| Compound | Case | Theory | Remark | Result |
|---|---|---|---|---|
| alpha-quartz SiO2 | Sc_Si center, charge 0, spin 1/2, about C1 symmetry | PBEsol on HSE06 geometries | HSE06, which gave the structure, may spread the hole too far | combined contribution of all oxygen atoms to the net spin magnetisation 1.03 electrons; combined contribution of all scandium atoms to the net spin magnetisation -0.02 electrons; combined contribution of all silicon atoms to the net spin magnetisation -0.01 electrons |
| ZnO | V_Zn center, charge -1, spin 1/2, about Cs symmetry | DD-PBE0 on HSE06 geometries | - | combined contribution of all oxygen atoms to the net spin magnetisation 0.98 electrons; combined contribution of all zinc atoms to the net spin magnetisation 0.02 electrons |